| formula | system | method | lowest Wiberg bond order from Hf to the ligand's O | highest Wiberg bond order from Hf to the ligand's O | lowest Wiberg bond order from Hf to hydroxide | highest Wiberg bond order from Hf to hydroxide | lowest Wiberg bond order from Hf to water | highest Wiberg bond order from Hf to water |
|---|---|---|---|---|---|---|---|---|
| [Hf(SO₃)(OH)₂(H₂O)₃] in aqueous solution | pentagonal bipyramidal, singlet, ligand bound by 2 O; ligand, in any protonation state: sulfite | ωB97M-V/SMD//B3LYP-D4 with no outer waters | 0.49 | 0.50 | 0.76 | 0.87 | 0.30 | 0.36 |